Simulation summary

* Zr3WMo2N6 in P3m1, at 5 GPa: PBE DOS near E<sub>F</sub> (about ±0.4 eV) 0.441 states/eV per atom
* Sn2STe in Cm: PBE atomic volume 29.0 Å³/atom
* CdMnS<sub>2</sub> in #8: PBE magnetization M 1.25 μB per atom
* Al<sub>4</sub>SbAs<sub>3</sub> in #215: r2SCAN+D3(BJ) m<sub>e</sub>* 0.20 mₑ
* ZrWN<sub>2</sub> in #166: PBEsol D<sub>calc</sub> 11.69 g cm⁻³, average nearest-neighbor distance ⟨d<sub>NN</sub>⟩ 2.192 Å, lattice parameter a 3.147 Å, cell parameter along the c axis 15.05 Å, average distance from the W site to its 6 nearest neighbors 2.176 Å
* WMoGe<sub>2</sub>Si<sub>2</sub> in #8: PET-OMat-S (machine-learned potential) lowest optical-branch frequency at the BZ center (negative for an imaginary mode) 101.0 cm⁻¹
* MgAl3B8 in Pmmm: optB88-vdW (remark: doubtful) DOS near E<sub>F</sub> (about ±0.4 eV) 0.103 states/eV per atom
* open-framework Si (Si24) in #63, biaxially strained by -2.25% in the (001) plane, cell otherwise fixed: spline MEAM (force field) energy relative to the unstrained structure 21.71 meV/atom, average in-plane stress (tensile positive) -7.509 GPa
* Bi<sub>3</sub>MnO<sub>6</sub> in #159: PBE+U atomic volume 15.8 Å³/atom
* Zr<sub>2</sub>Ti<sub>2</sub>CoPt in #12, (100) in-plane biaxial strain of +1%: PBEsol DOS near E<sub>F</sub> (about ±0.2 eV) 0.939 states/eV per atom, energy relative to the unstrained structure 2.038 meV/atom, average in-plane stress (tensile positive) 2.113 GPa
* Hf<sub>3</sub>Zr<sub>2</sub>C<sub>2</sub>N<sub>3</sub> in #8: PET-OMAD-S (machine-learned potential) (remark: without LO-TO splitting) highest phonon wavenumber at q = 0 (without LO–TO splitting) 626 cm⁻¹
* Pb<sub>2</sub>RuTaO<sub>6</sub> in #123, [001] axis strained uniaxially by +1%: LDA DOS near E<sub>F</sub> (about ±0.2 eV) 0.361 states/eV per atom, spin polarisation near the Fermi level -22.36 %, largest local magnetic moment (spin contribution) 0.573 μ_B
* Fe4PtNi3 in Cmmm, -1% uniaxial strain along [010]: MACE-MPA-0 (machine-learned potential) energy relative to the unstrained structure 0.683 meV/atom, uniaxial tensile stress (negative in compression) -1.781 GPa
* SiGe in #44, biaxially strained by +2% in the (001) plane, cell otherwise fixed: SevenNet-0 (machine-learned potential) lowest optical-branch frequency at the BZ center (negative for an imaginary mode) 71.37 cm⁻¹
* PdPt<sub>2</sub>Ni<sub>9</sub> in #123: PBE D<sub>calc</sub> 11.65 g cm⁻³, average nearest-neighbor distance ⟨d<sub>NN</sub>⟩ 2.579 Å, lattice parameter a 3.651 Å, cell parameter along the c axis 10.96 Å, average distance from the Pd site to its 12 nearest neighbors 2.583 Å
* fluorite-type SiO<sub>2</sub>: rigid-ion Morse (force field) E − E(I4/mmm) 1110 meV/atom